Crystal & Symmetry & System & Theory & Remark & Result \\
\hline
o-HfO2 & Pca2_1 & Va_O–C_O complex, charge -1, spin 1/2, on the O site with 3 Hf at a mean 2.10 Å and the O site with 4 Hf at a mean 2.18 Å, about C1 symmetry, nucleus: O with 4 Hf at 2.13 to 2.27 Å, 2.15 Å from the atom with the most spin & DD-PBE0 on HSE06 geometries & this charge is never the stable one; the electron may be partly the host's own & isotropic part of the ¹⁷O hyperfine tensor -16.8 MHz; anisotropic ¹⁷O hyperfine coupling constant b (A∥ = a + 2b) -2.21 MHz; eQV_zz/h at the ¹⁷O nucleus -1.19 MHz; Voronoi spin population of the atom 0.016 electrons \\
α-quartz SiO2 & P3221 & C on O's site next to C on Si's site, charge +1, spin 1/2, about C1 symmetry, nucleus: O with 2 Si at 1.60 to 1.62 Å, 2.79 Å from the atom with the most spin & r2SCAN on HSE06 geometries & in a test radical the isotropic part was over 25% off the all-electron value & isotropic part of the ¹⁷O hyperfine tensor -3.71 MHz; anisotropic ¹⁷O hyperfine coupling constant b (A∥ = a + 2b) -3.16 MHz \\